Computed values

Within HSE06+SOC, the junction between Al0.3125Ga0.6875As0.75Sb0.25 and In0.1875Al0.75Ga0.0625As, strained to InP (001) is found to have an electron barrier from the first layer into the second of 0.185 eV, a hole barrier from the first layer into the second of 0.481 eV, a calculated first layer's gap of 1.049 eV and a calculated second layer's gap of 1.716 eV.
Within a dielectric-dependent hybrid+SOC, PbTiO3/SrHf0.75Ge0.25O3 on SrTiO3(001) (remark: this method failed a lab check: barrier for electrons) is found to have an electron barrier from the first layer into the second of 2.676 eV.